With DFT (r2SCAN), we obtain for Sc2RuCu2 in I4/mmm a volume-specific absorption cross-section σ_abs/V of a small sphere in H₂O (400–700 nm) of 15 μm²/μm³ and a volume-specific absorption cross-section σ_abs/V of a small sphere in H₂O (700–1350 nm) of 6.5 μm²/μm³.